Relaxed structures from a DFT study of these cases:
- HfCl4 adsorbed on a full inhibitor layer of aniline (bound by aniline → C6H6N* + H*; 2.7 per nm²) on bare amorphous Al2O3
- the reaction [C6H6N]* + HfCl4 → Cl* + [C6H6N]HfCl3 at a full inhibitor layer of aniline (bound by aniline → C6H6N* + H*; 2.7 per nm²) on bare amorphous Al2O3
- the reaction HfCl4 → HfCl3* + Cl* at a full inhibitor layer of aniline (bound by aniline → C6H6N* + H*; 2.7 per nm²) on bare amorphous Al2O3
- HfCl4 adsorbed on a full inhibitor layer of aniline (bound by aniline → C6H6N* + H*; 2.7 per nm²), less one molecule per cell, on bare amorphous Al2O3
- the reaction HfCl4 → HfCl3* + Cl* at a full inhibitor layer of aniline (bound by aniline → C6H6N* + H*; 2.7 per nm²), less one molecule per cell, on bare amorphous Al2O3
- the reaction [C6H6N]* + HfCl4 → Cl* + [C6H6N]HfCl3 at a full inhibitor layer of aniline (bound by aniline → C6H6N* + H*; 2.7 per nm²), less one molecule per cell, on bare amorphous Al2O3

They can include metastable forms and reference structures, such as a clean host or a free molecule. Learned potentials proposed many of the starting structures, and made any amorphous part.

A slab (Al36C18Cl4H27HfN3O57), relaxed in r2SCAN+rVV10 with the first 52 atoms held:
146
Lattice="10.3634 0 0 -0.0736 10.699 0 0 0 27.5" pbc="T T F"
H 0.559 4.656 6
H 9.607 0.713 6.199
H 5.632 10.403 6.731
O 0.467 5.129 6.829
O 9.748 10.666 6.761
H 9.216 6.821 7.071
O 5.081 10.394 7.52
H 5.85 3.325 7.611
H 1.074 0.032 7.696
O 8.667 6.339 7.703
O 9.895 2.857 7.856
O 7.309 9.059 7.923
O 7.394 1.112 8.008
O 5.21 2.731 8.013
O 2.407 3.369 8.13
Al 9.449 4.684 8.081
Al 1.776 5.05 8.104
O 2.843 6.349 8.106
Al 8.641 10.293 8.097
O 1.708 0.529 8.281
Al 1.059 2.227 8.485
Al 5.694 1.061 8.626
O 7.882 4.029 8.639
O 9.609 8.793 8.656
Al 8.473 2.212 8.85
Al 5.698 9.097 8.78
Al 8.071 7.672 8.858
O 3.776 9.044 9.201
Al 3.864 3.176 9.336
O 0.419 4.942 9.326
O 9.387 0.712 9.424
Al 3.141 7.388 9.432
O 4.031 1.361 9.509
O 6.329 7.542 9.528
Al 2.936 10.63 9.5
O 5.972 10.427 9.972
Al 6.879 4.149 10.114
O 0.801 2.328 10.245
O 5.134 4.168 10.174
Al 10.305 8.272 10.16
O 1.593 7.613 10.329
O 9.011 7.104 10.36
O 7.605 2.534 10.503
O 2.728 4.054 10.619
Al 0.226 0.58 10.739
O 4.096 6.629 10.674
Al 0.954 4.024 10.781
O 1.936 10.629 10.955
O 7.274 5.504 11.122
Al 5.875 6.843 11.183
O 9.971 9.604 11.252
Al 4.009 4.947 11.604
Al 5.826 10.154 11.67
Al 8.935 6.04 11.777
O 10.207 4.7 11.941
Al 8.037 1.732 12.054
Al 1.802 7.191 12.063
O 9.77 1.362 12.173
O 6.255 8.418 12.159
O 7.087 0.378 12.453
O 0.071 7.361 12.538
O 2.441 5.635 12.646
O 5.213 5.941 12.632
O 4.324 10.521 12.606
O 4.518 3.482 12.723
Al 2.456 10.39 12.684
O 2.601 8.484 12.947
Al 10 9.066 12.933
O 2.2 1.482 13.331
O 7.572 2.766 13.518
O 8.626 5.643 13.565
O 0.823 10.204 13.552
Al 0.375 1.283 13.692
Al 10.11 4.663 13.729
Al 3.425 2.596 13.835
Al 5.897 3.252 13.84
Al 6.951 8.579 13.784
O 8.604 9.087 13.989
O 10.249 3.018 14.225
Al 4.911 0.039 14.341
Al 5.219 6.141 14.328
Al 2.494 5.362 14.394
O 4.932 1.814 14.532
Al 2.871 8.359 14.694
O 6.605 7.145 14.755
O 6.342 9.924 14.779
O 9.415 0.869 14.885
O 2.969 3.84 14.91
O 6.113 4.701 14.873
O 0.802 5.612 14.859
O 3.605 6.71 14.886
Al 8.645 2.502 15.015
Al 7.716 5.712 15.077
O 3.547 9.865 15.101
Al 8.034 10.451 15.314
O 1.271 8.149 15.598
H 6.425 1.633 15.672
O 8.484 4.193 15.815
N 7.332 1.517 16.116
Al 0.329 6.698 16.138
O 8.917 6.778 16.145
H 1.045 8.986 16.051
H 8.596 7.738 16.326
H 0.309 0.01 16.537
H 8.971 4.229 16.652
N 8.319 9.339 16.82
H 4.913 1.73 17.19
H 7.441 9.119 17.283
Cl 0.564 3.36 17.403
C 7.041 1.617 17.506
H 2.831 4.367 17.486
C 0.134 10.219 17.501
H 5.262 4.456 17.696
C 3.3 5.312 17.731
C 4.692 5.37 17.809
C 9.316 9.507 17.786
C 5.708 1.704 17.931
N 1.088 6.424 17.874
C 2.547 6.475 17.891
C 5.337 6.58 18.019
H 6.419 6.615 18.095
C 3.199 7.69 18.106
H 9.085 1.541 18.169
C 4.582 7.743 18.157
H 2.616 8.591 18.246
H 2.027 0.353 18.255
H 5.063 8.702 18.32
H 0.774 7.247 18.405
C 8.048 1.605 18.471
C 1.081 10.452 18.495
C 9.173 8.969 19.076
C 5.397 1.774 19.283
H 8.276 8.408 19.318
Hf 0.584 4.772 19.387
Cl 8.669 5.153 19.546
H 4.36 1.856 19.59
C 7.73 1.666 19.823
C 0.907 9.948 19.776
C 10.132 9.195 20.053
C 6.408 1.751 20.239
H 1.642 10.136 20.548
H 8.534 1.653 20.551
Cl 1.223 2.897 20.655
Cl 1.484 6.295 20.95
H 9.984 8.783 21.043
H 6.166 1.808 21.293

A slab (Al36C18Cl4H27HfN3O57), relaxed in r2SCAN+rVV10 with the first 52 atoms held:
146
Lattice="10.3634 0 0 -0.0736 10.699 0 0 0 27.5" pbc="T T F"
H 0.559 4.656 6
H 9.607 0.713 6.199
H 5.632 10.403 6.731
O 0.467 5.129 6.829
O 9.748 10.666 6.761
H 9.216 6.821 7.071
O 5.081 10.394 7.52
H 5.85 3.325 7.611
H 1.074 0.032 7.696
O 8.667 6.339 7.703
O 9.895 2.857 7.856
O 7.309 9.059 7.923
O 7.394 1.112 8.008
O 5.21 2.731 8.013
O 2.407 3.369 8.13
Al 9.449 4.684 8.081
Al 1.776 5.05 8.104
O 2.843 6.349 8.106
Al 8.641 10.293 8.097
O 1.708 0.529 8.281
Al 1.059 2.227 8.485
Al 5.694 1.061 8.626
O 7.882 4.029 8.639
O 9.609 8.793 8.656
Al 8.473 2.212 8.85
Al 5.698 9.097 8.78
Al 8.071 7.672 8.858
O 3.776 9.044 9.201
Al 3.864 3.176 9.336
O 0.419 4.942 9.326
O 9.387 0.712 9.424
Al 3.141 7.388 9.432
O 4.031 1.361 9.509
O 6.329 7.542 9.528
Al 2.936 10.63 9.5
O 5.972 10.427 9.972
Al 6.879 4.149 10.114
O 0.801 2.328 10.245
O 5.134 4.168 10.174
Al 10.305 8.272 10.16
O 1.593 7.613 10.329
O 9.011 7.104 10.36
O 7.605 2.534 10.503
O 2.728 4.054 10.619
Al 0.226 0.58 10.739
O 4.096 6.629 10.674
Al 0.954 4.024 10.781
O 1.936 10.629 10.955
O 7.274 5.504 11.122
Al 5.875 6.843 11.183
O 9.971 9.604 11.252
Al 4.009 4.947 11.604
Al 5.815 10.153 11.674
Al 8.936 6.023 11.76
O 10.208 4.689 11.952
Al 8.049 1.729 12.053
Al 1.818 7.213 12.077
O 9.782 1.325 12.198
O 6.251 8.432 12.162
O 7.056 0.405 12.44
O 0.092 7.382 12.53
O 2.455 5.654 12.626
O 5.213 5.929 12.623
O 4.544 3.458 12.721
Al 2.442 10.377 12.665
O 4.314 10.488 12.684
Al 9.966 9.062 12.92
O 2.641 8.492 13.014
O 2.222 1.429 13.297
O 7.59 2.781 13.502
O 8.593 5.666 13.508
O 0.828 10.148 13.597
Al 0.396 1.25 13.742
Al 3.427 2.573 13.812
Al 10.061 4.658 13.76
Al 6.96 8.617 13.79
Al 5.912 3.242 13.863
O 8.613 9.085 14.009
O 10.289 2.993 14.206
Al 5.2 6.116 14.317
Al 4.947 0.075 14.375
Al 2.444 5.352 14.37
O 4.928 1.824 14.579
O 6.534 7.181 14.728
O 2.926 3.824 14.838
O 0.77 5.64 14.825
Al 2.888 8.292 14.763
O 6.373 9.994 14.776
O 9.403 0.85 14.901
O 6.133 4.707 14.883
O 3.59 6.654 14.902
Al 8.681 2.517 14.97
Al 7.712 5.777 15.03
H 0.76 8.986 15.244
O 3.668 9.78 15.32
Al 8.014 10.513 15.459
O 1.234 8.2 15.592
O 8.647 4.282 15.686
O 8.839 6.895 15.973
H 6.464 1.809 16.131
Al 0.23 6.703 16.138
N 7.461 1.641 16.219
H 8.46 7.831 16.22
Cl 1.802 1.083 16.469
H 9.032 4.364 16.574
H 6.942 8.978 16.742
H 1.989 4.158 16.814
N 7.931 9.208 16.821
H 9.771 1.181 17.494
C 7.877 2.198 17.475
Hf 3.236 10.209 17.455
H 6.104 3.395 17.729
C 2.201 4.429 17.841
N 0.412 6.063 17.808
Cl 3.485 7.884 17.769
Cl 5.381 0.362 17.94
C 9.147 1.92 17.979
H 3.804 3.03 17.972
C 7.087 3.155 18.122
H 10.266 9.767 18.084
C 8.283 8.928 18.153
C 3.224 3.773 18.509
C 1.419 5.386 18.494
H 10.169 6.553 18.461
H 6.387 7.992 18.558
C 9.544 9.216 18.678
C 7.37 8.227 18.957
C 9.637 2.609 19.086
C 7.574 3.827 19.234
H 0.276 2.396 19.44
Cl 2.332 10.641 19.576
C 8.856 3.57 19.713
H 6.95 4.573 19.714
C 3.48 4.029 19.851
C 1.664 5.625 19.853
C 9.87 8.818 19.971
C 7.703 7.833 20.241
H 4.268 3.499 20.372
H 1.058 6.357 20.377
H 0.488 9.053 20.359
C 2.678 4.951 20.518
H 9.247 4.119 20.561
H 6.971 7.3 20.838
C 8.961 8.123 20.758
H 2.848 5.156 21.57
H 9.229 7.82 21.763

A slab (Al36C18H27N3O57), relaxed in r2SCAN+rVV10 with the first 52 atoms held:
141
Lattice="10.3634 0 0 -0.0736 10.699 0 0 0 30" pbc="T T F"
H 0.559 4.656 6
H 9.607 0.713 6.199
H 5.632 10.403 6.731
O 0.467 5.129 6.829
O 9.748 10.666 6.761
H 9.216 6.821 7.071
O 5.081 10.394 7.52
H 5.85 3.325 7.611
H 1.074 0.032 7.696
O 8.667 6.339 7.703
O 9.895 2.857 7.856
O 7.309 9.059 7.923
O 7.394 1.112 8.008
O 5.21 2.731 8.013
O 2.407 3.369 8.13
Al 9.449 4.684 8.081
Al 1.776 5.05 8.104
O 2.843 6.349 8.106
Al 8.641 10.293 8.097
O 1.708 0.529 8.281
Al 1.059 2.227 8.485
Al 5.694 1.061 8.626
O 7.882 4.029 8.639
O 9.609 8.793 8.656
Al 8.473 2.212 8.85
Al 5.698 9.097 8.78
Al 8.071 7.672 8.858
O 3.776 9.044 9.201
Al 3.864 3.176 9.336
O 0.419 4.942 9.326
O 9.387 0.712 9.424
Al 3.141 7.388 9.432
O 4.031 1.361 9.509
O 6.329 7.542 9.528
Al 2.936 10.63 9.5
O 5.972 10.427 9.972
Al 6.879 4.149 10.114
O 0.801 2.328 10.245
O 5.134 4.168 10.174
Al 10.305 8.272 10.16
O 1.593 7.613 10.329
O 9.011 7.104 10.36
O 7.605 2.534 10.503
O 2.728 4.054 10.619
Al 0.226 0.58 10.739
O 4.096 6.629 10.674
Al 0.954 4.024 10.781
O 1.936 10.629 10.955
O 7.274 5.504 11.122
Al 5.875 6.843 11.183
O 9.971 9.604 11.252
Al 4.009 4.947 11.604
Al 5.819 10.159 11.673
Al 8.931 6.037 11.77
O 10.206 4.702 11.931
Al 8.037 1.73 12.047
Al 1.795 7.194 12.068
O 9.771 1.358 12.179
O 6.251 8.426 12.163
O 7.087 0.379 12.45
O 0.061 7.364 12.538
O 2.446 5.643 12.641
O 5.212 5.936 12.626
O 4.322 10.517 12.629
O 4.538 3.47 12.721
Al 2.454 10.378 12.688
Al 9.991 9.067 12.938
O 2.591 8.475 12.976
O 2.208 1.468 13.34
O 7.578 2.776 13.504
O 8.613 5.625 13.541
O 0.821 10.196 13.556
Al 0.384 1.275 13.696
Al 10.112 4.668 13.714
Al 3.436 2.589 13.824
Al 6.942 8.609 13.792
Al 5.902 3.242 13.862
O 8.599 9.112 14.003
O 10.268 3.022 14.217
Al 5.209 6.136 14.318
Al 4.903 0.043 14.372
Al 2.483 5.368 14.391
O 4.932 1.817 14.562
O 6.577 7.162 14.736
Al 2.848 8.341 14.73
O 0.789 5.609 14.831
O 6.353 9.963 14.799
O 9.438 0.888 14.911
O 2.961 3.84 14.874
O 6.121 4.709 14.882
O 3.608 6.691 14.918
Al 8.655 2.526 14.977
Al 7.711 5.736 15.047
O 3.561 9.834 15.137
Al 8.043 10.485 15.33
O 1.312 8.051 15.707
O 8.565 4.232 15.797
H 6.397 1.707 15.965
O 8.866 6.84 16.04
N 7.389 1.594 16.153
Al 0.275 6.613 16.178
H 8.549 7.773 16.227
H 1.12 8.828 16.272
H 1.259 3.779 16.549
H 0.329 10.523 16.614
H 8.785 4.238 16.739
N 8.271 9.431 16.87
H 7.381 9.206 17.306
H 9.741 1.944 17.393
H 2.47 1.881 17.453
C 7.585 1.853 17.534
C 0.183 9.985 17.549
C 1.561 3.802 17.588
C 9.277 9.439 17.826
N 0.623 6.028 17.851
H 5.49 1.857 18.025
C 8.875 2.043 18.042
C 2.25 2.719 18.109
H 2.177 10.346 18.236
C 6.5 1.968 18.409
C 1.288 4.929 18.376
C 1.21 9.925 18.488
H 0.41 6.701 18.58
C 9.084 8.864 19.094
H 8.111 8.451 19.341
C 9.08 2.329 19.386
C 2.658 2.699 19.439
H 10.093 2.475 19.744
C 1.7 4.902 19.719
C 1.005 9.342 19.731
H 3.183 1.844 19.846
C 6.709 2.251 19.752
C 10.108 8.828 20.028
C 7.996 2.43 20.25
C 2.369 3.802 20.238
H 1.496 5.762 20.349
H 5.852 2.348 20.408
H 1.804 9.302 20.46
H 9.919 8.386 21
H 8.151 2.655 21.297
H 2.673 3.811 21.279

A slab (Al36C18H27N3O57), relaxed in r2SCAN+rVV10 with the first 52 atoms held:
141
Lattice="10.3634 0 0 -0.0736 10.699 0 0 0 30" pbc="T T F"
H 0.559 4.656 6
H 9.607 0.713 6.199
H 5.632 10.403 6.731
O 0.467 5.129 6.829
O 9.748 10.666 6.761
H 9.216 6.821 7.071
O 5.081 10.394 7.52
H 5.85 3.325 7.611
H 1.074 0.032 7.696
O 8.667 6.339 7.703
O 9.895 2.857 7.856
O 7.309 9.059 7.923
O 7.394 1.112 8.008
O 5.21 2.731 8.013
O 2.407 3.369 8.13
Al 9.449 4.684 8.081
Al 1.776 5.05 8.104
O 2.843 6.349 8.106
Al 8.641 10.293 8.097
O 1.708 0.529 8.281
Al 1.059 2.227 8.485
Al 5.694 1.061 8.626
O 7.882 4.029 8.639
O 9.609 8.793 8.656
Al 8.473 2.212 8.85
Al 5.698 9.097 8.78
Al 8.071 7.672 8.858
O 3.776 9.044 9.201
Al 3.864 3.176 9.336
O 0.419 4.942 9.326
O 9.387 0.712 9.424
Al 3.141 7.388 9.432
O 4.031 1.361 9.509
O 6.329 7.542 9.528
Al 2.936 10.63 9.5
O 5.972 10.427 9.972
Al 6.879 4.149 10.114
O 0.801 2.328 10.245
O 5.134 4.168 10.174
Al 10.305 8.272 10.16
O 1.593 7.613 10.329
O 9.011 7.104 10.36
O 7.605 2.534 10.503
O 2.728 4.054 10.619
Al 0.226 0.58 10.739
O 4.096 6.629 10.674
Al 0.954 4.024 10.781
O 1.936 10.629 10.955
O 7.274 5.504 11.122
Al 5.875 6.843 11.183
O 9.971 9.604 11.252
Al 4.009 4.947 11.604
Al 5.817 10.161 11.673
Al 8.931 6.036 11.767
O 10.206 4.7 11.935
Al 8.038 1.731 12.049
Al 1.798 7.194 12.069
O 9.771 1.36 12.176
O 6.246 8.428 12.161
O 7.084 0.382 12.45
O 0.066 7.365 12.538
O 2.448 5.641 12.638
O 5.214 5.933 12.624
O 4.321 10.519 12.633
O 4.536 3.471 12.728
Al 2.453 10.374 12.689
Al 9.992 9.066 12.935
O 2.59 8.471 12.988
O 2.21 1.462 13.336
O 7.577 2.775 13.51
O 8.608 5.641 13.535
O 0.82 10.194 13.558
Al 0.385 1.278 13.691
Al 10.1 4.671 13.723
Al 3.435 2.582 13.825
Al 6.938 8.609 13.788
Al 5.901 3.24 13.868
O 8.596 9.106 13.995
O 10.271 3.022 14.218
Al 5.209 6.133 14.316
Al 4.906 0.044 14.377
Al 2.477 5.363 14.386
O 4.934 1.818 14.572
O 6.57 7.166 14.735
Al 2.858 8.333 14.743
O 0.786 5.617 14.833
O 6.359 9.966 14.8
O 9.43 0.889 14.89
O 2.938 3.828 14.872
O 6.124 4.708 14.884
O 3.609 6.678 14.915
Al 8.659 2.531 14.979
Al 7.71 5.747 15.044
O 3.573 9.826 15.144
Al 8.051 10.476 15.314
O 8.573 4.25 15.781
O 1.357 8.022 15.771
O 8.856 6.852 16.039
H 6.425 1.709 16.053
N 7.427 1.599 16.186
Al 0.261 6.616 16.182
H 8.553 7.792 16.232
H 1.18 8.789 16.359
H 0.34 10.533 16.479
H 8.972 4.333 16.66
H 2.167 4.25 16.844
N 8.306 9.434 16.858
H 9.807 2.195 17.299
H 7.428 9.225 17.325
C 0.216 10.079 17.459
C 7.702 1.759 17.567
C 9.326 9.531 17.798
H 4.173 3.409 17.928
C 2.378 4.56 17.86
N 0.406 5.963 17.864
C 8.988 2.092 18.009
H 2.199 10.57 18.089
H 5.697 1.319 18.202
C 1.251 10.136 18.388
C 6.7 1.583 18.527
C 3.508 4.057 18.49
C 1.508 5.427 18.531
H 10.14 6.419 18.516
C 9.159 9.063 19.112
C 9.262 2.252 19.361
H 8.195 8.661 19.409
H 10.269 2.512 19.669
C 1.072 9.657 19.679
C 3.782 4.37 19.817
C 6.977 1.74 19.878
C 1.777 5.722 19.875
C 10.194 9.133 20.031
C 8.257 2.076 20.305
H 4.666 3.979 20.305
H 1.11 6.388 20.415
H 1.878 9.7 20.4
C 2.896 5.194 20.505
H 6.182 1.596 20.601
H 10.027 8.774 21.041
H 8.47 2.198 21.359
H 3.084 5.442 21.544

A slab (Al36C18H27N3O57), relaxed in r2SCAN+rVV10 with the first 52 atoms held:
141
Lattice="10.3634 0 0 -0.0736 10.699 0 0 0 30" pbc="T T F"
H 0.559 4.656 6
H 9.607 0.713 6.199
H 5.632 10.403 6.731
O 0.467 5.129 6.829
O 9.748 10.666 6.761
H 9.216 6.821 7.071
O 5.081 10.394 7.52
H 5.85 3.325 7.611
H 1.074 0.032 7.696
O 8.667 6.339 7.703
O 9.895 2.857 7.856
O 7.309 9.059 7.923
O 7.394 1.112 8.008
O 5.21 2.731 8.013
O 2.407 3.369 8.13
Al 9.449 4.684 8.081
Al 1.776 5.05 8.104
O 2.843 6.349 8.106
Al 8.641 10.293 8.097
O 1.708 0.529 8.281
Al 1.059 2.227 8.485
Al 5.694 1.061 8.626
O 7.882 4.029 8.639
O 9.609 8.793 8.656
Al 8.473 2.212 8.85
Al 5.698 9.097 8.78
Al 8.071 7.672 8.858
O 3.776 9.044 9.201
Al 3.864 3.176 9.336
O 0.419 4.942 9.326
O 9.387 0.712 9.424
Al 3.141 7.388 9.432
O 4.031 1.361 9.509
O 6.329 7.542 9.528
Al 2.936 10.63 9.5
O 5.972 10.427 9.972
Al 6.879 4.149 10.114
O 0.801 2.328 10.245
O 5.134 4.168 10.174
Al 10.305 8.272 10.16
O 1.593 7.613 10.329
O 9.011 7.104 10.36
O 7.605 2.534 10.503
O 2.728 4.054 10.619
Al 0.226 0.58 10.739
O 4.096 6.629 10.674
Al 0.954 4.024 10.781
O 1.936 10.629 10.955
O 7.274 5.504 11.122
Al 5.875 6.843 11.183
O 9.971 9.604 11.252
Al 4.009 4.947 11.604
Al 5.831 10.153 11.67
Al 8.932 6.034 11.772
O 10.205 4.695 11.935
Al 8.041 1.727 12.047
Al 1.801 7.193 12.065
O 9.776 1.346 12.188
O 6.26 8.421 12.167
O 7.103 0.367 12.444
O 0.063 7.363 12.528
O 2.449 5.645 12.65
O 5.212 5.937 12.628
O 4.334 10.535 12.607
O 4.524 3.474 12.726
Al 2.467 10.376 12.686
O 2.622 8.484 12.936
Al 9.976 9.06 12.921
O 2.202 1.452 13.349
O 7.574 2.768 13.503
O 8.609 5.62 13.545
O 0.815 10.169 13.585
Al 0.379 1.266 13.713
Al 10.105 4.658 13.721
Al 3.425 2.588 13.834
Al 6.952 8.6 13.799
Al 5.898 3.245 13.856
O 8.612 9.091 14.017
O 10.255 3.009 14.223
Al 4.921 0.052 14.347
Al 5.209 6.132 14.322
Al 2.468 5.366 14.405
O 4.931 1.821 14.554
O 6.579 7.156 14.746
Al 2.889 8.342 14.691
O 0.77 5.611 14.828
O 6.36 9.96 14.79
O 9.437 0.871 14.936
O 2.938 3.834 14.885
O 6.116 4.704 14.882
O 3.604 6.692 14.923
Al 8.644 2.509 14.985
Al 7.715 5.727 15.058
O 3.575 9.843 15.091
H 0.812 9.021 15.289
Al 8.032 10.475 15.373
O 1.241 8.168 15.481
O 8.545 4.207 15.804
H 6.379 1.673 15.893
N 7.358 1.57 16.144
Al 0.304 6.731 16.112
O 8.877 6.821 16.059
H 8.527 7.742 16.289
H 1.092 3.881 16.596
H 0.308 10.417 16.744
H 8.735 4.195 16.752
N 8.219 9.371 16.884
H 7.307 9.166 17.284
C 7.454 1.893 17.524
H 9.611 1.845 17.567
C 1.375 3.916 17.641
H 1.831 1.833 17.677
N 1.019 6.326 17.713
C 0.103 9.893 17.672
H 5.326 2.047 17.817
C 9.186 9.364 17.892
C 8.704 2.042 18.132
C 6.304 2.131 18.283
C 1.814 2.753 18.254
C 1.374 5.139 18.333
H 1.107 7.109 18.354
H 2.074 10.214 18.437
C 1.091 9.805 18.645
C 8.932 8.766 19.137
H 7.947 8.352 19.332
C 8.805 2.421 19.465
C 6.409 2.5 19.617
C 2.232 2.75 19.58
C 1.786 5.124 19.678
H 9.789 2.539 19.903
C 0.828 9.206 19.871
H 2.563 1.835 20.056
C 9.916 8.697 20.109
C 7.657 2.648 20.215
H 5.504 2.688 20.183
H 1.781 6.055 20.236
C 2.206 3.951 20.285
H 1.596 9.146 20.631
H 9.687 8.231 21.061
H 7.734 2.944 21.253
H 2.52 3.977 21.323

A slab (Al36C18Cl4H27HfN3O57), relaxed in r2SCAN+rVV10 with the first 52 atoms held:
146
Lattice="10.3634 0 0 -0.0736 10.699 0 0 0 27.5" pbc="T T F"
H 0.559 4.656 6
H 9.607 0.713 6.199
H 5.632 10.403 6.731
O 0.467 5.129 6.829
O 9.748 10.666 6.761
H 9.216 6.821 7.071
O 5.081 10.394 7.52
H 5.85 3.325 7.611
H 1.074 0.032 7.696
O 8.667 6.339 7.703
O 9.895 2.857 7.856
O 7.309 9.059 7.923
O 7.394 1.112 8.008
O 5.21 2.731 8.013
O 2.407 3.369 8.13
Al 9.449 4.684 8.081
Al 1.776 5.05 8.104
O 2.843 6.349 8.106
Al 8.641 10.293 8.097
O 1.708 0.529 8.281
Al 1.059 2.227 8.485
Al 5.694 1.061 8.626
O 7.882 4.029 8.639
O 9.609 8.793 8.656
Al 8.473 2.212 8.85
Al 5.698 9.097 8.78
Al 8.071 7.672 8.858
O 3.776 9.044 9.201
Al 3.864 3.176 9.336
O 0.419 4.942 9.326
O 9.387 0.712 9.424
Al 3.141 7.388 9.432
O 4.031 1.361 9.509
O 6.329 7.542 9.528
Al 2.936 10.63 9.5
O 5.972 10.427 9.972
Al 6.879 4.149 10.114
O 0.801 2.328 10.245
O 5.134 4.168 10.174
Al 10.305 8.272 10.16
O 1.593 7.613 10.329
O 9.011 7.104 10.36
O 7.605 2.534 10.503
O 2.728 4.054 10.619
Al 0.226 0.58 10.739
O 4.096 6.629 10.674
Al 0.954 4.024 10.781
O 1.936 10.629 10.955
O 7.274 5.504 11.122
Al 5.875 6.843 11.183
O 9.971 9.604 11.252
Al 4.009 4.947 11.604
Al 5.826 10.155 11.678
Al 8.928 6.034 11.774
Al 8.076 1.693 12.029
O 10.175 4.708 11.981
Al 1.83 7.168 12.064
O 6.306 8.435 12.13
O 9.801 1.289 12.198
O 7.143 0.31 12.463
O 0.13 7.404 12.527
O 2.483 5.615 12.631
O 5.241 5.959 12.603
Al 2.491 10.34 12.643
O 4.584 3.496 12.7
O 4.363 10.473 12.743
O 2.679 8.467 12.95
Al 10.036 9.067 12.923
O 2.323 1.374 13.355
O 7.654 2.749 13.437
O 8.553 5.909 13.529
O 0.888 10.157 13.583
Al 0.475 1.282 13.694
Al 7.073 8.676 13.693
Al 3.521 2.558 13.786
Al 6 3.274 13.793
Al 9.955 4.702 13.877
O 0.049 2.999 14.085
O 8.695 9.184 14.07
Al 5.277 6.123 14.282
Al 2.479 5.23 14.377
Al 4.986 0.055 14.476
O 5.044 1.82 14.464
Al 2.929 8.127 14.672
O 6.221 4.739 14.799
O 0.837 5.586 14.847
O 6.463 7.391 14.801
O 6.479 9.984 14.837
Al 8.802 2.599 14.928
O 2.977 3.717 14.888
O 3.658 6.525 14.851
O 9.594 0.917 14.989
H 0.796 8.876 15.114
Al 7.802 5.753 15.172
O 4.168 9.21 15.225
O 8.817 4.308 15.435
Al 8.154 10.586 15.375
O 1.322 8.143 15.472
H 6.539 1.867 15.861
O 9.133 6.944 15.989
N 7.517 1.72 16.095
Al 0.549 6.567 16.299
H 1.009 3.209 16.415
Hf 5.738 8.696 16.59
H 8.731 7.409 16.733
H 0.027 10.036 16.855
Cl 4.976 0.355 17.112
H 9.494 4.691 17.066
N 7.766 9.639 17.065
Cl 6.603 6.356 17.333
H 2.535 1.538 17.398
H 5.826 3.288 17.436
C 7.646 2.138 17.456
C 1.228 3.231 17.476
Cl 2.382 6.582 17.526
H 7.327 10.432 17.559
N 10.165 5.184 17.678
H 9.532 1.159 17.791
C 10.121 9.484 17.75
C 2.097 2.302 18.029
C 6.671 2.96 18.033
C 8.779 9.182 17.998
C 8.736 1.745 18.23
C 0.687 4.223 18.281
H 9.628 5.662 18.4
H 1.781 9.374 18.45
C 0.745 9.138 18.662
Cl 4.833 8.449 18.779
C 8.439 8.523 19.177
C 2.434 2.365 19.376
C 6.775 3.344 19.359
H 7.401 8.3 19.389
C 8.828 2.119 19.566
C 1.018 4.302 19.625
H 3.126 1.644 19.796
H 6.007 3.979 19.784
C 0.402 8.475 19.835
H 9.685 1.793 20.144
C 7.848 2.916 20.139
C 9.433 8.173 20.086
C 1.895 3.373 20.17
H 0.601 5.095 20.238
H 1.174 8.194 20.54
H 9.152 7.671 21.005
H 7.917 3.206 21.18
H 2.159 3.439 21.219
